Simulation summary

Calculations on IrNiSi (No. 189) with GGA-PBEsol yield a ΔEf of -0.57 eV atom⁻¹.
With WC, we obtain for the (001) face of NiCu6 (No. 12) (7.6 Å thick film) (remark: doubtful: it includes the strain energy of another functional's geometry) a surface energy per unit area of 1.95 J/m².
With GGA-PBEsol, we obtain for a neutral Zn vacancy (site 1 of 2) in MgZn3O4 (Amm2) (32-atom cell) an average outward displacement of the defect's nearest neighbors of 0.204 Å and a maximum host-atom displacement of 0.231 Å.
With PW91, we obtain for A15 Nb3Al (Pm-3n) a mean density of states in a window of roughly ±0.4 eV centred on EF of 1.308 states/eV per atom.
Calculations on ordered Sn0.0625Ge0.0625Si0.875 (No. 146) with GGA-PBE (remark: doubtful: it includes the strain energy of another functional's geometry) yield a ΔEf of 0.22 eV atom⁻¹.
Calculations on Ni3Zn (No. 221) with AM05 yield a mean density of states in a window of roughly ±0.4 eV centred on EF of 1.259 states/eV per atom, a spin polarization near EF of -38.55 % and a maximum local spin moment of 0.448 Bohr magnetons.
With r2SCAN meta-GGA, we obtain for Al substituting for Si (AlSi) (next to 1 Ge and 3 Si) in ordered Ge0.25Si0.75 (No. 156) (site fraction 1/27) a theoretical largest eigenvalue gap in the neighborhood of the Fermi level of 0.556 eV and a theoretical energy gap between occupied and unoccupied states of 0.000 eV.
Calculations on a 2D slab of C (carbon) with rSCAN (remark: doubtful) yield a work function of 4.34 eV.